Simulation summary

LiZn4GaO6 (space group C222), temperature: 300, bands: hse06, carriers: electrons, doping: 19; strained cells' stresses (r²SCAN); longitudinal modulus used as AMSET input 191 GPa
YHI2 (space group P63/mmc); strained cells' stresses (r²SCAN+D4); longitudinal modulus used as AMSET input 42 GPa
orthorhombic CuAlSeS (space group I212121), temperature: 300, bands: hse06, carriers: holes, doping: 19; strained cells' stresses (r²SCAN); longitudinal modulus used as AMSET input 126 GPa
orthorhombic LuSI (space group Pmmn), temperature: 300, carriers: holes, doping: 19; strained cells' stresses (r²SCAN+rVV10); longitudinal modulus used as AMSET input 47 GPa
trigonal CaAlSiH (space group P3m1), temperature: 300, bands: hse06, carriers: holes, doping: 19; strained cells' stresses (r²SCAN); longitudinal modulus used as AMSET input 115 GPa
monoclinic PdGeS3 (space group C2/m), temperature: 300, bands: hse06, carriers: holes, doping: 19; strained cells' stresses (r²SCAN+rVV10); longitudinal modulus used as AMSET input 48 GPa
Li4AgCl5 (space group I4/mmm), temperature: 300, carriers: holes, doping: 19; strained cells' stresses (r²SCAN+rVV10); longitudinal modulus used as AMSET input 65 GPa
trigonal CaAlTeBr3 (space group P3m1), temperature: 300, carriers: holes, doping: 19; strained cells' stresses (r²SCAN+D3); longitudinal modulus used as AMSET input 31 GPa
orthorhombic PbICl (space group Pnma), temperature: 300, bands: hse06, carriers: holes, doping: 19; strained cells' stresses (r²SCAN+rVV10); longitudinal modulus used as AMSET input 40 GPa
trigonal YAgTe2 (space group P-3m1), temperature: 300, carriers: holes, doping: 19; strained cells' stresses (r²SCAN+rVV10); longitudinal modulus used as AMSET input 82 GPa
rhombohedral AlSn2TaO6 (space group R3), temperature: 300, carriers: holes, doping: 19; strained cells' stresses (r²SCAN+rVV10); longitudinal modulus used as AMSET input 86 GPa
monoclinic LiAsSeS (space group Cc); strained cells' stresses (r²SCAN); longitudinal modulus used as AMSET input 44 GPa
cubic Cu3TaPdTe4 (space group P-43m), temperature: 300, bands: hse06, carriers: electrons, doping: 19; strained cells' stresses (r²SCAN); longitudinal modulus used as AMSET input 100 GPa
trigonal Li2CoRhS4 (space group P-3m1), temperature: 300, bands: hse06, carriers: holes, doping: 19; strained cells' stresses (r²SCAN); longitudinal modulus used as AMSET input 140 GPa
orthorhombic ZnBe2S3 (space group Cmc21); strained cells' stresses (r²SCAN); longitudinal modulus used as AMSET input 164 GPa
cubic Cu3VSe4 (space group P-43m); strained cells' stresses (r²SCAN); longitudinal modulus used as AMSET input 71 GPa